First-principles data

Formula  Symmetry  Case  Theory  Remark  Energy to raise an electron from the highest filled state to the vacuum level at the face with Zn [eV]
Si  Fd-3m, #227  (111) cleavage through a layer of substitutional Zn on Si sites, Zn at the cleaved surface after relaxation, Zn areal density 1.95 nm⁻², i.e. 1 per 4 in-plane primitive cells, uncharged cell, interlayer spacing 2.36 Å at the cut  r²SCAN  may depend on the slab's thickness; may be a surface state  4.88